ordered K$_{0.5}$Na$_{0.5}$TaO$_3$ [Fm$\bar{3}$m, No. 225], Ca-on-Na substitution, 1 out of 4 | optB88-vdW (remark: doubtful: it includes the strain energy of another functional's geometry) | substitution energy E$_{sub}$: -1.95 eV
HfVSe$_3$Te [Cm, No. 8] | HISS | largest local spin magnetic moment μ$_{spin}$: 1.931 μ_B